When LuAlO3 (R3c) (+1.6% biaxial strain in the (0001) plane) is calculated with rSCAN, the conduction-band effective mass is 0.40 m_e.
We ran PBEsol on Sn₃Zr₃N₈ (R3̄m, #166) and found that its conduction-band effective mass is 0.53 m_e.
We ran r²SCAN+D3(BJ) on lithium zinc phosphide (LiZnP) (F4̄3m, #216) and found that its conduction-band effective mass is 0.31 m_e.
When a two-dimensional crystal of Sn₂NBr (uniaxial strain of +1.6% in the sheet plane, transverse to the shortest primitive vector) is calculated with r2SCAN (remark: doubtful), the conduction-band effective mass is 0.33 m_e.
When ordered Hf₀.₇₅Zr₀.₂₅O₂ (Cmmm, #65) is calculated with PBEsol (remark: doubtful), the conduction-band effective mass is 0.88 m_e.
When PbCdSn2S4 (C2/m) is calculated with LDA (remark: doubtful: the gap is so narrow that the bands may be inverted), the conduction-band effective mass is 0.22 m_e.
We ran LDA on GeTi3O8 (R3m) (+2.4% biaxial strain in the (0001) plane) and found that its conduction-band effective mass is 1.23 m_e.
We ran r2SCAN on Pb₆S₅Se (P3̄m1, #164) (+1.5% (0001) biaxial strain) and found that its conduction-band effective mass is 0.18 m_e.
When clinocervantite (antimony tetroxide) is calculated with PBEsol+D3(BJ), the conduction-band effective mass is 0.78 m_e.
We ran LDA on TiMg₂GeO₆ (R3, #146) (uniaxial strain ∥ [0001]: +1.6%, transverse dimensions constant) and found that its conduction-band effective mass is 1.25 m_e.
When Cd₃SeTe₂ (Cm, #8) (uniaxial strain ∥ [001]: +1%, transverse dimensions constant) is calculated with PBEsol (remark: doubtful: the differences between the cells may be largely numerical noise or rounding), the conduction-band effective mass is 0.05 m_e.
When CrSi2 (P6422) (-2.4% uniaxial strain along [0001]) is calculated with r2SCAN, the conduction-band effective mass is 0.91 m_e. Experimentally, unstrained CrSi2 (C40, P6222) has an electron mass of 12 m_e (density-of-states).
When NbLaPb₂O₆ (Pmm2, #25) is calculated with r²SCAN+rVV10, the conduction-band effective mass is 0.40 m_e.
We ran PBEsol on Pb2AlTaO6 (P4/mmm) (remark: doubtful) and found that its conduction-band effective mass is 0.43 m_e.
When CdZnSe2 (P3m1) (at 6 GPa) is calculated with PBE, the conduction-band effective mass is 0.09 m_e.
We ran PBE on Tl6BiSbO6 (Cm) and found that its conduction-band effective mass is 0.52 m_e.